DFT results

hexagonal NiPdCo4 (#187) by PBEsol+DMFT -> largest lasting magnetic moment of any d shell in the paramagnetic regime 1.036 μ_B, maximum equal-time d-shell moment 1.696 μ_B, quasi-particle mass in units of the bare band mass 2.400
rhombohedral Zr6ON3 (#146) by MACE-MPA-0 (machine-learned potential) -> GH 94.58 GPa, Hill Young's modulus EH 244.2 GPa, highest Γ-point phonon frequency of the simulation cell 513.6 1/cm, ΔH_mix relative to Zr3O2 (R-3c) and Zr3N2 (R-3c) 9.278 meV/atom, isotropic Poisson ratio (VRH) 0.291, vL (polycrystal) 6.838 km s⁻¹
rhombohedral ordered Hf0.75Ti0.25S2 (#166) by PET-OMat-S+D3(BJ) (machine-learned potential) -> mean atomic volume 21.3 Å3/atom
SnB2O3F2 (P31m), sheet, 1 layer by optB88-vdW (remark: doubtful) -> electron affinity (EA) 6.21 eV
FrRbCu2Te2 (Cm), Mn substituting for Cu (site 1 of 2), 1 in 12 by r2SCAN -> net spin magnetization integrated over the cell 4 μ_B, maximum atom-resolved spin moment 3.808 μ_B
tetragonal ordered Hf0.25Zr0.25Ti0.5N (#99) by PET-MAD-S 1.6 (machine-learned potential) -> elastic stiffness coefficient c44 103.1 GPa, isotropic Poisson ratio (VRH) 0.248, vL (polycrystal) 7.122 km s⁻¹, transverse elastic wave velocity in the polycrystal 4.121 km s⁻¹, θD from elastic constants 614.8 K
TlCdBr3 (Pnma), (010) surface, 4.1 Å film by PBEsol -> ionization potential 6.68 eV
orthorhombic AlZr3N (#63), (110) surface plane, 6.4 Å thick layer by r²SCAN+SOC -> work function 3.40 eV
hexagonal ordered LaNiAs0.5P0.5 (#187) by PBEsol+DMFT -> largest lasting magnetic moment of any d shell in the paramagnetic regime 0.052 μ_B, maximum equal-time d-shell moment 0.999 μ_B, quasi-particle mass in units of the bare band mass 1.139
chalcopyrite cadmium germanium diarsenide, point defect Ca_Cd, 1-in-10 replacement by r²SCAN+D3(BJ)-ATM -> substitution energy -1.25 eV
Si2SO3 (C2) by HSE06 -> mass density 2.223 g/cm^3, mean distance to the closest neighbouring atom 1.696 angstrom, a 8.904 angstrom, length of lattice vector b 4.898 angstrom, c-axis lattice parameter 5.419 angstrom, β (conventional cell) 120.5 degrees
hexagonal FeCrAs (#189), point defect W_Cr, 1-in-9 replacement by optPBE-vdW (remark: not the ground state) -> density of states within about 0.4 eV of the Fermi energy 1.016 states/eV per atom, electron spin polarization in an energy window around EF 18.90 %, net spin magnetization integrated over the cell 14.23 μ_B, maximum atom-resolved spin moment 2.053 μ_B
orthorhombic BAl3Sb2As2 (#35) by HSE06 -> calculated band gap 0.47 eV
tetragonal Cu4As (#87), (110) surface plane, 4.1 Å thick layer by PBEsol -> calculated band gap 0.00 eV
orthorhombic Mo3VGe8 (#71) by MS2 -> calculated band gap 0.00 eV
hexagonal Rb3OI (#194), (11-20) surface plane, 15.4 Å thick layer by r2SCAN -> ionization potential 1.71 eV
AlNb2C MAX phase (#194), point defect Re_Al, 1-in-8 replacement by r²SCAN+SOC (remark: doubtful) -> substitution energy 2.06 eV
trigonal CrTl2NaCl6 (#164), (10-10) surface plane, 17.9 Å thick layer by r²SCAN+rVV10 -> magnetic moment per atom 0.30 μ_B/atom
Mo2CoNiSi2 (R3m), Sb substituting for Si (4-fold site), 1 in 8 by r2SCAN -> density of states within about 0.4 eV of the Fermi energy 0.903 states/eV per atom
trigonal VHf6As2 (#157), point defect Zr_Hf (12-fold site), 1-in-18 replacement by LDA -> density of states within about 0.4 eV of the Fermi energy 0.778 states/eV per atom
rhombohedral Pd2PtTe6 (#148) by optPBE-vdW -> density of states within about 0.2 eV of the Fermi energy 0.488 states/eV per atom
monoclinic HfLi2K2Se4 (#12), (010) surface plane, 4.0 Å thick layer by HSE06 -> electron affinity (EA) 1.85 eV
Rb4In2S5 (P-1), Tl substituting for In (site 2 of 2), 1 in 8 by MACE-MPA-0+D3(BJ) (machine-learned potential) -> substitution energy 1.26 eV
orthorhombic ordered Al0.6Ga0.4P (#44) by PBEsol -> GH 48.42 GPa, Hill Young's modulus EH 122.3 GPa, isotropic Poisson ratio (VRH) 0.263, empirical-model Hv 7.311 GPa, vL (polycrystal) 7.007 km s⁻¹, transverse elastic wave velocity in the polycrystal 3.974 km s⁻¹